First-principles data

* V2Nb2C3 in C2/m: LDA N(E) within ~0.2 eV of E_F 0.526 states/eV per atom
* Pt2NpGe2 in I4/mmm: LDA (remark: not the ground state) N(E) within ~0.2 eV of E_F 2.344 states/eV per atom, degree of spin polarisation around E_F 62.30 %, max. atomic spin moment m_s 3.514 μB
* Ni7Ge in Fm-3m: SCAN+rVV10 N(E) within ~0.2 eV of E_F 0.661 states/eV per atom, degree of spin polarisation around E_F -53.19 %, max. atomic spin moment m_s 0.816 μB
* Ga2In3AsSb4 in R3m, +1% (0001) biaxial strain: LDA N(E) within ~0.2 eV of E_F 0.051 states/eV per atom
* Bi3Se4 in R-3m, at 2 GPa: rev-vdW-DF2 N(E) within ~0.2 eV of E_F 0.417 states/eV per atom
* SnInMgP in P4mm: HSE06 N(E) within ~0.2 eV of E_F 0.221 states/eV per atom, mean Fermi speed 8.042 10⁵ m/s
* Sn4Mn3PdY2 in P-4m2, at the lattice parameters of Y2PdMn3Ga4: GGA-PBEsol N(E) within ~0.2 eV of E_F 1.272 states/eV per atom, degree of spin polarisation around E_F -50.40 %, max. atomic spin moment m_s 2.864 μB
* SbB3P3As in Cm, at the lattice parameters of AlB3P3As: LAK N(E) within ~0.2 eV of E_F 0.142 states/eV per atom
* BaSbAs in P21/m, +0.5% uniaxial strain along [001]: GGA-PBEsol (remark: doubtful) N(E) within ~0.2 eV of E_F 0.320 states/eV per atom
* Zn3Nb4 in P6/mmm: HSE06 (remark: doubtful) N(E) within ~0.2 eV of E_F 0.337 states/eV per atom
* Cu4NbHf3 in P4/mmm: WC N(E) within ~0.2 eV of E_F 1.110 states/eV per atom, degree of spin polarisation around E_F 1.78 %
* NiAlAsSe in R3m, on the lattice of ZnAlAsSe: LDA N(E) within ~0.2 eV of E_F 0.943 states/eV per atom, mean Fermi speed 3.439 10⁵ m/s, max. atomic spin moment m_s 0.000 μB
* Ir5RuMoNb in Pmm2: GGA-PBEsol N(E) within ~0.2 eV of E_F 0.526 states/eV per atom
* BeMnTe2 in I-42d, on the lattice of BeZnTe2: GGA-PBEsol N(E) within ~0.2 eV of E_F 0.103 states/eV per atom, degree of spin polarisation around E_F -20.58 %, max. atomic spin moment m_s 4.182 μB
* Ca2MgZnN in P4/mmm: r2SCAN+SOC N(E) within ~0.2 eV of E_F 0.538 states/eV per atom
* Ni3Sb in P6_3/mmc: r²SCAN N(E) within ~0.2 eV of E_F 0.721 states/eV per atom, Hill-averaged shear modulus G_H 63.39 GPa, Young's modulus (Voigt–Reuss–Hill average) 170.8 GPa, C11 281.4 GPa, C12 138.4 GPa, C13 137.6 GPa
* Cd2Pd in C2/m: GGA-PBEsol N(E) within ~0.2 eV of E_F 0.361 states/eV per atom
* Ni7Fe3 in C2/m, +4.5% (001) biaxial strain: GGA-PBEsol (remark: doubtful: the average over energy may be far from the value at the Fermi level itself, and can even change the other way) N(E) within ~0.2 eV of E_F 0.879 states/eV per atom
* VTe2 in Pnnm: r²SCAN (remark: not the ground state) N(E) within ~0.2 eV of E_F 0.387 states/eV per atom, max. atomic spin moment m_s 1.367 μB
* CdAsP in C2, at 1.5 gigapascals: LDA N(E) within ~0.2 eV of E_F 0.308 states/eV per atom
* Ni7W in P-6m2, under uniaxial strain of -3% in the [1-100] direction: GGA-PBEsol N(E) within ~0.2 eV of E_F 0.987 states/eV per atom, energy relative to the unstrained structure 9.281 meV per atom, uniaxial stress (tension positive) -8.946 GPa
* Heusler SnNi2Nb: rSCAN N(E) within ~0.2 eV of E_F 0.522 states/eV per atom, mean Fermi speed 4.202 10⁵ m/s
* TaPtSi in P-62m: GGA-PBEsol N(E) within ~0.2 eV of E_F 0.585 states/eV per atom, Hill-averaged shear modulus G_H 113.6 GPa, Young's modulus (Voigt–Reuss–Hill average) 294.7 GPa, C11 394.5 GPa, C12 179.8 GPa, C13 173.4 GPa
* ZnCu2LiSc4 in R-3m: LDA N(E) within ~0.2 eV of E_F 1.004 states/eV per atom
* Al5PtCo4 in P4/mmm: r2SCAN+rVV10 N(E) within ~0.2 eV of E_F 0.296 states/eV per atom
* AgPt6Sc in P4/mmm, +1.6% (001) biaxial strain: GGA-PBEsol N(E) within ~0.2 eV of E_F 0.966 states/eV per atom, energy relative to the unstrained structure 6.781 meV per atom, average in-plane stress (tensile positive) 4.120 GPa
* Co4Ag3 in R-3m: r²SCAN N(E) within ~0.2 eV of E_F 0.600 states/eV per atom, degree of spin polarisation around E_F -58.48 %, max. atomic spin moment m_s 2.020 μB
* Rh3Ta in I4/mmm: vdW-DF-cx N(E) within ~0.2 eV of E_F 0.724 states/eV per atom
* Ga2ZnIr2Co2Fe in P4mm: HSE06 N(E) within ~0.2 eV of E_F 0.298 states/eV per atom, degree of spin polarisation around E_F -33.98 %, max. atomic spin moment m_s 3.431 μB
* Mo2Zr4C3 in P3m1, at the lattice parameters of Ta4Mo2C3: v2-sregTM N(E) within ~0.2 eV of E_F 0.940 states/eV per atom
* PtNb3 in Pm-3n, at the lattice parameters of Hf3Pt: LDA N(E) within ~0.2 eV of E_F 1.419 states/eV per atom
* Nb3TiCN3 in P3m1, +1.6% (0001) biaxial strain: r²SCAN N(E) within ~0.2 eV of E_F 0.414 states/eV per atom, energy relative to the unstrained structure 4.221 meV per atom, average in-plane stress (tensile positive) 4.154 GPa